crystal, space group, theory, formation energy [eV/atom]
NbHgZn6, Fm-3m, r2SCAN+rVV10, 0.0
Li2TbYTe4, P2/m, r2SCAN+rVV10, -1.5
Bi6Zr9Te16, P-1, r2SCAN+rVV10, -0.8
Mg3MnO5, C2/m, HSE06, -2.4
LuBi(BO3)2, R-3, r2SCAN, -2.6
ordered Mg0.75Cd0.25S, Pm-3m, r2SCAN+rVV10, -1.4
HfTi2Os, Fm-3m, r2SCAN, -0.2
Ca24PdSn3O32, Pm-3m, r2SCANh, -2.9